## MgO(100), initially bare, with O swapped for 2 Cl at 0.7 nm⁻², recoil ejection of Cl from the surface, outermost Cl atom with 2 Cl-Mg bonds to the surface, recoil along the outward surface normal, 1.41 nm² cell, 0 K
r²SCAN molecular dynamics results
remark: not checked against measurements; it probably comes clear as an ion, and the cost of making it neutral is counted
est. post-escape outward K.E. of Cl (recoil energy 5.393 eV): 0.20 eV

## initially bare TiN(111), ending in Ti, then modified (N replaced by 3 Cl: 3.2 per nm²), recoil ejection of Cl from the surface, outermost Cl atom with 3 Cl-Ti bonds to the surface, recoil along the outward surface normal, 0.93 nm² cell, 0 K
r²SCAN molecular dynamics results
remark: not checked against measurements
est. post-escape outward K.E. of Cl (recoil energy 5.047 eV): 0.21 eV
est. post-escape outward K.E. of Cl (recoil energy 6.866 eV): 2.04 eV

## initially clean amorphous HfO2 in which O is replaced by 2 Cl, 0.8 per square nanometre, recoil ejection of Cl from the surface, T = 0 K, cell area A = 1.19 nm², outward recoil ⊥ surface, Cl bound to 2 substrate Hf atoms, height −0.44 Å relative to the topmost atom
r²SCAN molecular dynamics results
remark: not checked against measurements; a learned potential made the glass
est. post-escape outward K.E. of Cl (recoil energy 8.377 eV): 1.54 eV

## initially bare cubic TaN(100), then modified (N replaced by 3 Cl: 1.3 per nm²), recoil ejection of Cl from the surface, topmost Cl, bonded to 1 surface Ta atom, initial velocity along the outward normal, 0.77 nm² supercell, T = 0 K
r²SCAN molecular dynamics results
remark: not checked against measurements; the fragment may still share charge with the slab where its flight was stopped; r2SCAN probably overstates the slab's magnetism
est. post-escape outward K.E. of Cl (recoil energy 4.697 eV): 0.15 eV

## initially bare W(110), then modified (added Cl: 14.2 per nm²), recoil ejection of Cl from the surface, kick along the outward normal to the Cl atom, which has 1 Cl-W bond to the surface and is outermost, 0.85 nm² cell at 0 K
r²SCAN molecular dynamics results
remark: not checked against measurements
est. post-escape outward K.E. of Cl (recoil energy 4.749 eV): 0.19 eV
est. post-escape outward K.E. of Cl (recoil energy 5.894 eV): 1.48 eV